Simulation summary

crystal & system & theory & remark & ¹⁷O quadrupole coupling C_Q (eQV_zz/h) [MHz] \\
\hline
reduced-density amorphous InGaZnO4 (ρ = 5.53 g cm⁻³) & O atom (bonded to 2 Ga and 1 Zn at 1.82 to 2.03 Å) (the higher in coupling of 2 such), defect-free, melt-quenched sample 8 & r2SCAN with semicore states & such values missed their lab check; a learned potential made the glass & 5.32 \\